{"formula": "CH2 adsorbed on Al/Cu-terminated θ-CuAl2(101)", "xc": "r²SCAN+rVV10//rev-vdW-DF2", "remark": "the same calculation in rev-vdW-DF2 missed its lab check", "E_form using CH₄ gas and H₂ gas as references [eV]": 1.07}
{"formula": "zinc-blende ZnS(110), with one H2S for each top Zn, a third of them split into SH and H", "case": "Hf atom (in Cl4Hf; bonded to 4 Cl, and to 2 S of the surface) of reacted HfCl4 (turned into Cl4H2HfS (with H2S from the slab, on S and Zn)), coverage 0.82 per nm²", "xc": "HSE06 ΔSCF on r²SCAN+rVV10 geometries", "remark": "its lab check passed, but had no case like this; the surface is metastable, as it has a lower form; its calibration, in a metal, may not carry over; other products may be lower; less sure, as electrons probably drifted into a level that the hole pulls down; less sure for a transition metal in a compound", "Hf 4f7/2 BE (vs. E_vac of the adsorbate-free surface, one-point calibration to experiment) [eV]": 22.16}
{"formula": "ordered Hf₀.₅Zr₀.₅O₂", "sg": "Pc", "case": "lanthanum replacing zirconium next to titanium replacing hafnium (LaZr–TiHf), polar orthorhombic phase, Hf and Zr in alternate (001) planes, charge -2, spin 1/2, about C1 symmetry, nucleus: O with 1 Ti at 1.92 Å, 1 Hf at 2.03 Å and 1 La at 2.40 Å, 1.92 Å from the atom with the most spin", "xc": "HSE06", "¹⁷O A_iso [MHz]": 4.88, "electron–nuclear dipolar coupling constant T for ¹⁷O (A∥ = A_iso + 2T) [MHz]": -1.23, "eQV_zz/h at the ¹⁷O nucleus [MHz]": 1.16, "EFG asymmetry parameter η": 0.79, "spin density integrated over the atom's Voronoi cell [electrons]": 0.001, "integrated s spin density inside the atomic PAW sphere [electrons]": -0.001}
{"formula": "theta-aluminium oxide", "case": "hydrogen at an interstitial site (Hᵢ), spin-polarized, total moment 1 μB at charge state 0 and 0 μB at charge state -1", "xc": "DD-r²SCAN + one-dimensional multiphonon theory with HSE06 coupling", "remark": "one charge is never the lowest (negative U); such values missed their lab check badly, and real capture can be far faster", "σ_n(T = 300 K) for direct multiphonon capture of an electron at a defect of charge 0 [cm²]": 4.3e-15, "hole capture cross-section σ_p at 300 K via direct multiphonon emission, defect charge q = -1 before capture [cm²]": 2.1e-17}
{"formula": "amorphous Ga2O3", "case": "O atom (bonded to 3 Ga at 1.86 to 1.96 Å), defect-free, quenched sample 7", "xc": "HSE06 on r²SCAN geometries", "remark": "such values missed their lab check; a learned potential made the glass", "¹⁷O C_Q [MHz]": 5.23}
{"formula": "intermediate in the gas-phase exchange of ligands between WHF₅ and BH₃ to give WH₂F₄ and BH₂F", "case": "singlet state, after bond formation but before bond cleavage", "xc": "r²SCAN-D4//ωB97X-D3(BJ)", "remark": "not checked against measurements", "H(298 K) − ΣH(free reactants, 298 K) [kJ/mol]": -108.6}
{"formula": "rhombohedral LaAlO3", "sg": "R-3c", "case": "Mn on Al's site, net spin 4 μB at charge 0 and 5 μB at charge -1", "xc": "HISS", "remark": "from an extrapolated curve; such barriers missed their lab check, and real ones can be far lower", "classical activation energy for hole capture at charge -1, from the CC diagram [eV]": 1.11}
{"formula": "hydroxylated monoclinic (1̄11) HfO₂ with surface densities of 2.3 × 10¹⁴ cm⁻² terminal OH, 2.3 × 10¹⁴ cm⁻² bridging OH and 2.3 × 10¹⁴ cm⁻² H₂O", "case": "surface O atom (bonded to 3 Hf, and to Mo of the adsorbate; 1.3 Å below the adsorbate-free surface's top heavy atom) beside intact adsorbed MoO2Cl2, surface coverage 0.76 nm⁻²", "xc": "PBEsol ΔSCF on r²SCAN+rVV10 geometries", "remark": "its lab check passed, but had no case like this; a bond of the surface opens", "O 1s BE (vs. E_vac of the adsorbate-free surface, one-point calibration to experiment) [eV]": 535.67, "O 1s BE shift from the substrate signal [eV]": 0.78}